DFT results

crystal & space group & case & method & result \\
\hline
TiRhAl$_5$ & P4/mmm, #123 & - & r2SCAN & magnetic moment 0.00 μB/atom \\
PtAg$_5$ & C2/m, #12 & - & r2SCAN & shear modulus 34 GPa; Young's modulus 94 GPa \\
orthorhombic lutetium molybdate & - & - & HSE06 & calculated least direct gap 5.55 eV \\
ZnBeO$_2$ & I-42d, #122 & neutral Zn vacancy & r2SCAN & change of the net moment by a vacancy 2 μB \\